Simulation summary

Calculations on a Ge dangling bond with mixed back-bonding (two Si, one Ge) near SiO$_2$-covered relaxed Si$_{0.75}$Ge$_{0.25}$(001) (1.4 Å into the Si0.75Ge0.25 from interface 1, total charge 0, reaction: Ge• + H2O → Ge-OH + H) with RPBE (remark: one path at one site in one model; the released atom ends up bonded, not free; the products have a lower arrangement; not checked against measurements) yield an energy of the reaction-path end point relative to the neutral dangling bond and H$_2$O at infinite separation of 1.69 eV.